Computed values

Pt (Im-3m)
functional: GW (G0W0@PBEsol)
DOS within ~0.2 eV of E$_{F}$: 0.914 states/eV per atom
Fermi velocity averaged over the Fermi surface: 7.173 10⁵ m/s

Ti (Ibam, orthorhombic)
functional: DFT (PBEsol)
DOS within ~0.2 eV of E$_{F}$: 1.151 states/eV per atom

Ti$_{4}$MoWC$_{4}$ (Pm, monoclinic), -0.75% biaxial strain in the (001) plane
functional: hybrid DFT (HSE06)
DOS within ~0.2 eV of E$_{F}$: 0.182 states/eV per atom
energy relative to the unstrained structure: 2.126 meV atom⁻¹
average in-plane stress (σ$_{xx}$ + σ$_{yy}$)/2 (tensile > 0): -4.205 GPa

Ti$_{2}$Pt$_{2}$NiCuAl$_{2}$ (P$\bar{4}$m2, tetragonal), at 10 GPa
functional: hybrid DFT (HSE06)
DOS within ~0.2 eV of E$_{F}$: 0.367 states/eV per atom

Zr4CdGa (I422), +2% uniaxial strain along [110], other dimensions held
functional: rev-vdW-DF2
DOS within ~0.2 eV of E$_{F}$: 1.139 states/eV per atom

RhSn$_{2}$ (I4/mcm, tetragonal)
functional: DFT (PBEsol)
DOS within ~0.2 eV of E$_{F}$: 0.384 states/eV per atom
direction-averaged ω$_{p}$: 4.952 eV
unscreened plasma energy in the basal plane: 5.319 eV
bare c-axis plasma frequency ω$_{p}$,c: 4.120 eV
direction-averaged resistivity scaling figure of merit (ρ$_{0λ}$): 15.10 10⁻¹⁶ Ω m²
in-plane ρ$_{0}$ × λ (⊥ c): 13.45 10⁻¹⁶ Ω m²

SrInSn (P6$_{3}$mc, hexagonal)
functional: DFT (r2SCAN)
DOS within ~0.2 eV of E$_{F}$: 0.495 states/eV per atom

Sb$_{3}$GaP$_{4}$ (P3m1, trigonal), on the lattice of In3GaP4
functional: DFT (PBEsol)
DOS within ~0.2 eV of E$_{F}$: 0.420 states/eV per atom

MoPt2 (Immm), -1.6% biaxial strain in the (100) plane
functional: hybrid DFT (HSE06)
DOS within ~0.2 eV of E$_{F}$: 0.472 states/eV per atom
Fermi velocity averaged over the Fermi surface: 6.482 10⁵ m/s
energy relative to the unstrained structure: 14.50 meV atom⁻¹
average in-plane stress (σ$_{xx}$ + σ$_{yy}$)/2 (tensile > 0): -10.03 GPa

Sr$_{2}$AuGe (Amm2, orthorhombic), on the lattice of Sr2IrGe
functional: rSCAN
DOS within ~0.2 eV of E$_{F}$: 0.625 states/eV per atom
Fermi velocity averaged over the Fermi surface: 3.782 10⁵ m/s

WRuAl (P3$_{1}$12, trigonal)
functional: AM05+SOC
DOS within ~0.2 eV of E$_{F}$: 0.659 states/eV per atom

Ga$_{2}$AlBSb$_{4}$ (P3m1, trigonal), +2% biaxial strain in the (0001) plane, other dimensions held
functional: rev-vdW-DF2
DOS within ~0.2 eV of E$_{F}$: 0.058 states/eV per atom
energy relative to the unstrained structure: 8.470 meV atom⁻¹
average in-plane stress (σ$_{xx}$ + σ$_{yy}$)/2 (tensile > 0): 2.330 GPa